DFT results

With PET-OMAD-S+D3(BJ) (machine-learned potential), we obtain for Li2TlGaSe4 [I-4, tetragonal] an elastic stiffness constant C44 of 19.96 GPa, an isotropic Poisson ratio (VRH) of 0.338, a longitudinal wave velocity of the polycrystalline aggregate of 3.264 km/s, a speed of sound (shear waves, polycrystal) of 1.615 km/s and a θD from elastic constants of 187.9 K.
Calculations on Ba2HfFeO6 [Fm-3m] with SCAN yield a net spin moment of 0.40 Bohr magnetons per atom.
With MACE-MPA-0 (machine-learned potential), we obtain for YInOSe2 [P4/nmm] an average volume per atom of 22.0 Å^3/atom.
With LDA, we obtain for Al3NPAs [Imm2, orthorhombic] (-3% equibiaxial strain in (001)) a calculated band gap Eg of 0.00 eV.
With r²SCAN, we obtain for YFe2SiP [I4mm, tetragonal] a lowest zone-centre optic mode frequency (negative when imaginary) of 178.9 1/cm.
Calculations on BaSr2Tl3S3Cl3 [Cm, monoclinic] with SCAN yield an effective mass of electrons of 0.36 m0.
Calculations on CdAlInS4 [I-4, tetragonal] with HSE06 yield a highest Gamma-point phonon wavenumber of the calculated cell of 444.2 1/cm and a mixing enthalpy with respect to I4/m CdIn2S4 and I4/m CdAl2S4 of 3.824 meV per atom.
With HSE06, we obtain for Mg2Hg2SSe3 [P3m1] (on the lattice of Cd2Hg2SSe3) a calculated Eg^dir of 0.915 eV.